- Rb3Ag2GaS4 in Pna21: HSE06 hybrid DFT computed lowest direct bandgap 3.07 eV